Calculated properties

## TaS2Br (Cmcm)
r2SCAN+rVV10 results
tantalum 5d occupation number per atom: 3.6
sulfur 3p occupation number per atom: 4.4
DOS-weighted average of E − E_VBM over occupied S 3p states: -3.70 eV
bromine 4p occupation number per atom: 5.2
DOS-weighted average of E − E_VBM over occupied Br 4p states: -3.86 eV

## CdCo4O8 (C2/m)
HSE06 results
max. abs. magnetic moment per Co atom (within atomic spheres): 1.01 μB

## VCrMn2 (Fm-3m)
r²SCAN results
imaginary part of the interband dielectric function at 3 eV: 15
imaginary part of the interband dielectric function at 5 eV: 10

## Cs2HgGeCl6 (Fm-3m)
r2SCAN+rVV10 results
cesium 5p occupation number per atom: 6.0
DOS-weighted average of E − E_VBM over occupied Cs 5p states: -7.63 eV
mercury 5d occupation number per atom: 10
DOS-weighted average of E − E_VBM over occupied Hg 5d states: -6.62 eV
germanium 4s occupation number per atom: 1.9
DOS-weighted average of E − E_VBM over occupied Ge 4s states: -6.35 eV

## delta-VO(PO4)
r²SCAN results
V_zz(V): 1.99 ×10²¹ V/m²
(V_xx − V_yy)/V_zz at the V site: 0.24
V quadrupolar coupling constant C_Q (absolute value): 2.50 MHz
position of the highest-frequency peak in the vanadium NQR spectrum: 0.533 MHz

## In3SbS6 (P2_1/m)
r2SCAN+rVV10 results
minimum In–S interatomic distance: 2.48 Å
minimum Sb–S interatomic distance: 2.52 Å

## Li4ZnReO6 (C2)
r²SCAN results
hole effective mass along the b axis: 3.1 m0
hole effective mass at 7 degrees from the crystallographic a direction: 8.4 m0

## α-ZnP2O6
r²SCAN results
energy separation ΔE to the next valence band: 0.00 eV

## Ra2YNbO6 (Fm-3m)
r²SCAN results
minimum Nb–O interatomic distance: 2.01 Å
minimum Y–O interatomic distance: 2.26 Å
minimum Ra–O interatomic distance: 3.02 Å

## CsHg2AlSe4 (I222)
HSE06 results
theoretical smallest direct gap: 2.31 eV
theoretical E_g (with SOC): 2.25 eV
theoretical E_g^dir (with SOC): 2.25 eV

## K2TlTiBr6 (P-1)
r2SCAN+U+rVV10 results
magnetic moment on the titanium atom: 0.89 μB

## RbLiNpTe3 (Cmcm)
r2SCAN+rVV10 results
DOS-weighted average of E − E_VBM over occupied Te 5s states: -9.71 eV
tellurium 5p occupation number per atom: 4.6
DOS-weighted average of E − E_VBM over occupied Te 5p states: -1.29 eV

## LiCa2RuO6 (P2_1/c)
HSE06 results
max. abs. magnetic moment per Ru atom (within atomic spheres): 0.51 μB
max. abs. magnetic moment per O atom (within atomic spheres): 0.12 μB

## Hf3Rh (P4/mmm)
r²SCAN results
imaginary part of the interband dielectric function at 0.5 eV: 82
imaginary part of the interband dielectric function at 0.75 eV: 58
imaginary part of the interband dielectric function at 1 eV: 38
imaginary part of the interband dielectric function at 1.25 eV: 24
imaginary part of the interband dielectric function at 1.5 eV: 21
imaginary part of the interband dielectric function at 2 eV: 23

## Ti6AlC4 (Cmcm)
r²SCAN results
imaginary part of the interband dielectric function at 0.5 eV: 28
imaginary part of the interband dielectric function at 0.75 eV: 30
imaginary part of the interband dielectric function at 1 eV: 26
imaginary part of the interband dielectric function at 1.25 eV: 23
imaginary part of the interband dielectric function at 1.5 eV: 19
imaginary part of the interband dielectric function at 2 eV: 18

## K2NaCrBr6 (P2_1/c)
r2SCAN+U+rVV10 results
average Bader charge of K: 0.85 e
average Bader charge of Na: 0.87 e
average Bader charge of Cr: 1.52 e
average Bader charge of Br: -0.68 e